Computed values

compound; case; method; remark; result
5-layer-thick MoS2 film stacked AbA-BaB-AcA-CbC-BcB; stacking written from the bottom layer up, anion sites capitalized; HSE06 on r2SCAN+rVV10 geometries; not checked against measurements; "mean electrostatic potential at layer 2's atoms minus layer 1's (from the bottom) 6.7 mV; mean electrostatic potential at layer 3's atoms minus layer 2's (from the bottom) -50.7 mV; mean electrostatic potential at layer 4's atoms minus layer 3's (from the bottom) -52.3 mV; mean electrostatic potential at layer 5's atoms minus layer 4's (from the bottom) -7.6 mV"
5-layer stack of WSe2 in AbA BcB CbC AcA CbC stacking; stacking written from the bottom layer up, anion sites capitalized; rev-vdW-DF2; not checked against measurements; "mean electrostatic potential at layer 2's atoms minus layer 1's (from the bottom) -41.9 mV; mean electrostatic potential at layer 3's atoms minus layer 2's (from the bottom) 0.1 mV; mean electrostatic potential at layer 4's atoms minus layer 3's (from the bottom) 51.1 mV; mean electrostatic potential at layer 5's atoms minus layer 4's (from the bottom) -60.6 mV"
4-layer stack of BN in Ab Bc Ca Bc stacking; stacking written from the bottom layer up, anion sites capitalized; HSE06 on r2SCAN+rVV10 geometries; not checked against measurements; "mean electrostatic potential at layer 2's atoms minus layer 1's (from the bottom) 133.8 mV; mean electrostatic potential at layer 3's atoms minus layer 2's (from the bottom) 113.1 mV; mean electrostatic potential at layer 4's atoms minus layer 3's (from the bottom) -129.6 mV"
5-layer stack of WS2 in AbA BcB CbC BaB AbA stacking; stacking written from the bottom layer up, anion sites capitalized; optB86b-vdW; not checked against measurements; "mean electrostatic potential at layer 2's atoms minus layer 1's (from the bottom) -49.8 mV; mean electrostatic potential at layer 3's atoms minus layer 2's (from the bottom) -0.5 mV; mean electrostatic potential at layer 4's atoms minus layer 3's (from the bottom) -57.2 mV; mean electrostatic potential at layer 5's atoms minus layer 4's (from the bottom) -7.9 mV"